Simulation summary

tetragonal K2Ag2SeTe (space group P4mm, #99)
functional: PBEsol
formation energy: -0.61 eV/atom

NbWS4 (space group P-6m2)
functional: LDA
formation energy: -1.30 eV/atom

trigonal Ge11Si (space group P3m1, #156)
functional: PBEsol
formation energy: 0.00 eV/atom

ScTaCd2As2 (space group F222)
functional: LDA
formation energy: -0.15 eV/atom